With PBEsol, we obtain for BaIrNiCu intermetallic (R3m, #160) a volume of 20.4 Å3/atom.

With r2SCAN, we obtain for CdPb4STe4 (R-3m, #166) (external pressure of 4 GPa) a theoretical bandgap energy of 0.54 eV.

With r2SCAN, we obtain for FeCaOS (P2_1, #4) a largest normal-mode wavenumber at the simulation cell's Brillouin-zone center of 585.6 cm^-1.

With LDA, we obtain for trichromium silicide (Fm-3m, #225) a DOS within ~0.2 eV of EF of 0.960 states/eV per atom, an average electron speed at the Fermi level of 2.967 10⁵ m/s and a maximum site-projected spin moment of 0.000 Bohr magnetons.